compound & symmetry & theory & mean electron mass [electron masses] \\
\hline
GaAl5SbAs5 & P3m1 & r²SCAN & 0.14 \\
B2NP & Pmc21 & PBEsol & 0.37 \\
TlHCl2 & R-3m & mBJ & 0.91 \\
LaBi4AgS8 & R3m & MVS & 0.90 \\
InScGaB2N5 & Cm & r²SCAN & 0.49 \\
BeZn3S4 & P-43m & r2SCAN+D3(BJ)-ATM & 0.26 \\
LiTaRuSn & F-43m & WC & 0.43 \\
Cs2K2Mg4SbP3 & I4mm & PBEsol & 0.19 \\